ordered PbS0.25Se0.5Te0.25 (space group R3m, No. 160), -1.5% biaxial strain in the (11-20) plane by PBEsol -> energy relative to the unstrained cell 4.120 meV/atom, mean in-plane stress, positive in tension -1.564 GPa
ordered Sn0.5Ge0.5O2 (space group Pmmm, No. 47), +1.5% uniaxial strain along [100] by rigid-ion Morse (force field) -> energy relative to the unstrained cell 2.767 meV/atom, uniaxial stress, positive in tension 5.484 GPa
ScGaAlN3 (space group I4mm, No. 107), +4.5% biaxial strain in the (110) plane by PET-MAD-S 1.6+D3(BJ) (machine-learned potential) -> energy relative to the unstrained cell 44.08 meV/atom, mean in-plane stress, positive in tension 14.16 GPa
MgInAlO4 (space group R3m, No. 160), +1% uniaxial strain along [0001] by r2SCAN -> energy relative to the unstrained cell 0.660 meV/atom, uniaxial stress, positive in tension 2.111 GPa
orthorhombic Cu2GeSe3, -1% biaxial strain in the (001) plane by PET-MAD-S 1.6 (machine-learned potential) -> energy relative to the unstrained cell 0.911 meV/atom, mean in-plane stress, positive in tension -0.678 GPa
Si3GeSn2 (space group I-4m2), +1% biaxial strain in the (001) plane by PET-OMAD-S (machine-learned potential) -> energy relative to the unstrained cell 1.409 meV/atom, mean in-plane stress, positive in tension 0.890 GPa
ScAl5N6 (space group P3m1, No. 156), +3% biaxial strain in the (0001) plane, other dimensions held by PBEsol -> energy relative to the unstrained cell 26.47 meV/atom, mean in-plane stress, positive in tension 12.18 GPa
ordered HgS0.5Te0.5 (space group P-4m2, No. 115), +3% biaxial strain in the (001) plane by r2SCAN -> energy relative to the unstrained cell 6.280 meV/atom, mean in-plane stress, positive in tension 1.063 GPa
epsilon-In2S3, -1% biaxial strain in the (11-20) plane by MACE-MPA-0 (machine-learned potential) -> energy relative to the unstrained cell 1.465 meV/atom, mean in-plane stress, positive in tension -1.049 GPa
LuMoO4Cl (space group P-1, No. 2), -1% biaxial strain in the (001) plane by optPBE-vdW -> energy relative to the unstrained cell 1.932 meV/atom, mean in-plane stress, positive in tension -1.564 GPa
ordered In0.6Al0.4As0.6Sb0.4 (space group R3m, No. 160), +3% biaxial strain in the (10-10) plane by HSE12s+SOC -> energy relative to the unstrained cell 17.86 meV/atom, mean in-plane stress, positive in tension 3.231 GPa
ordered Sc0.25Al0.75N (space group P3m1, No. 156), +1% biaxial strain in the (0001) plane by vdW-DF2 -> energy relative to the unstrained cell 2.427 meV/atom, mean in-plane stress, positive in tension 3.323 GPa